DFT (r2SCAN) run on In-Nb co-doped m-ZrO2 (P21/c), 3.12 cat% In and 3.12 cat% Nb, σ = 0, single SQS configuration, Zr30InNbO64 finished: direction-averaged clamped-strain static permittivity = 20.5, smallest principal static relative permittivity, strain-clamped = 16.7, middle principal static relative permittivity at fixed strain = 21.4, maximum principal value of the clamped static dielectric tensor (constant strain) = 23.2
DFT (LDA) run on perovskite SrTiO3 with 1 Y for Ti and 1 Ta for Ti in 8 formula units, lowest arrangement found, stress-free, space group P1, pseudocubic axes a ≤ b ≤ c, single domain at 0 K and fixed strain (remark: the same calculation in r2SCAN+rVV10 missed its lab check; the cell is polar, so this may be a frozen ferroelectric's response; omits the quantum motion that keeps real SrTiO3 non-polar) finished: mean static relative permittivity = 68.3, static k-value in the a direction = 80.7, static relative permittivity along the b axis = 77.5, static permittivity εc = 46.6
DFT (LDA) run on Hf0.5Zr0.5O2 (polar orthorhombic Pca2₁) doped with Ba on 9.38% of the cation sublattice and charge-balanced by vacancies on 4.69% of O sites, σ = 0, single SQS configuration, Zr15Hf14Ba3O61 (remark: a more distorted form of the stress-free polar phase is lower) finished: direction-averaged clamped-strain static permittivity = 29.1, εa at fixed strain (static, long axis) = 23.1, constant-strain static dielectric constant, b-axis component = 24.7, low-frequency dielectric constant along [001], the polar axis, at constant strain = 39.3
DFT (PBEsol) run on perovskite-type SrTiO3, pseudomorphic (001) layer, in-plane strain εxx = εyy = -3%, I4cm, pseudocubic axes b ≥ a, one domain, constant-strain conditions at 0 K (remark: the same calculation in r2SCAN+rVV10 missed its lab check; the cell is polar, so this may be a frozen ferroelectric's response; omits the quantum motion that keeps real SrTiO3 non-polar) finished: mean static relative permittivity = 66.1, out-of-plane ε(0) = 36.7, static k-value in the a direction = 80.7, static relative permittivity along the b axis = 80.7, static permittivity εc = 36.7
r²SCAN+rVV10 run on monoclinic (P21/c) Hf0.5Zr0.5O2 with Ge on 3.12% of the cation sites and Ti on 3.12% of the cation sites, stress-free, one quasi-random Hf15Zr15GeTiO64 cell finished: direction-averaged clamped-strain static permittivity = 19.3, smallest principal static relative permittivity, strain-clamped = 15.8, middle principal static relative permittivity at fixed strain = 19.8, maximum principal value of the clamped static dielectric tensor (constant strain) = 22.2
DFT (LDA) run on La,F-codoped polar orthorhombic HfO2 (Pca2₁) with La on 3.12% of cation sites and F on 1.56% of anion sites, σ = 0, single SQS configuration, Hf31LaO63F finished: direction-averaged clamped-strain static permittivity = 21.4, εa at fixed strain (static, long axis) = 19.4, constant-strain static dielectric constant, b-axis component = 23.6, low-frequency dielectric constant along [001], the polar axis, at constant strain = 21.3
DFT (PBEsol) run on rock-salt MgO with 4 Be for Mg in 16 formula units, one quasi-random cell, (111) film clamped to the lattice of VN, space group P1, pseudocubic axes a ≤ b ≤ c, single domain at 0 K and fixed strain (remark: the same calculation in r2SCAN+rVV10 missed its lab check; for one orientation of the dopants; r2SCAN+rVV10 misses the rise in permittivity seen in real (Be,Mg)O films) finished: mean static relative permittivity = 10.1, out-of-plane ε(0) = 10.7, static k-value in the a direction = 10.3, static relative permittivity along the b axis = 9.53, static permittivity εc = 10.6
DFT (r2SCAN) run on polar o-phase of Hf0.5Zr0.5O2 (Pca2₁), (111) film, in-plane biaxial strain -3%, a single quasi-random Hf16Zr16O64 configuration (remark: not checked against measurements) finished: direction-averaged clamped-strain static permittivity = 22.2, out-of-plane static dielectric constant at fixed strain = 24.1, orientationally averaged ε∞ = 4.89, εa at fixed strain (static, long axis) = 19.1, constant-strain static dielectric constant, b-axis component = 23.4, low-frequency dielectric constant along [001], the polar axis, at constant strain = 24.2